Calculated properties

GGA-PBEsol gives a Ge dopant on a C site (next to 6 Ta) in Al2Ta3TiC2 (#156) (1 in 8) an energy of substitution of 5.17 eV.
SevenNet-0 (machine-learned potential) gives L10 CuNi (#123) an E_f of 0.03 eV per atom.
GGA-PBEsol predicts that Ga4InAs5 (#82) (remark: doubtful: the gap is so narrow that the bands may be inverted) has a conduction-band effective mass of 0.01 m₀.
LDA predicts that a (110)-oriented surface of AlInSc3N5 (#107) (8.9 Å film) has an electron affinity of 3.39 eV.
HSE03 gives a freestanding sheet of NbScP2Br2 (#6) (2 layers) a theoretical band gap of 1.36 eV.
r²SCAN predicts that the (001) surface of RuO2 (P42/mnm) (7.7 Å film) has an average DOS within approximately ±0.2 eV of the Fermi level of 0.465 states/eV per atom.
Measurements on BeBr2 (Ibam) find a formation enthalpy of -88.4 kcal/mol (298 K). PBEsol+D3 gives SiS2-type beryllium bromide an E_f of -1.23 eV per atom.
GGA-PBEsol gives Ge3Si5 (#8) (remark: doubtful: it includes the strain energy of another functional's geometry) an E_f of 0.12 eV per atom.